DFT results

| Crystal | Symmetry | Case | Theory | Remark | top zone-centre optical mode [cm⁻¹] |
|---|---|---|---|---|---|
| Mg3Cu3S4Te2 | P3m1 | - | MACE-MPA-0 (machine-learned potential) | without LO-TO splitting | 371 |
| In<sub>4</sub>AlSb<sub>3</sub>P<sub>2</sub> | Cm | +1% (001) biaxial strain | PET-OMAD-S (machine-learned potential) | without LO-TO splitting | 394 |
| BaSrPb | F-43m | - | DFT (r2SCAN) | without LO-TO splitting | 93 |
| BaInGa3 | I-4m2 | - | DFT (r2SCAN) | without LO-TO splitting | 203 |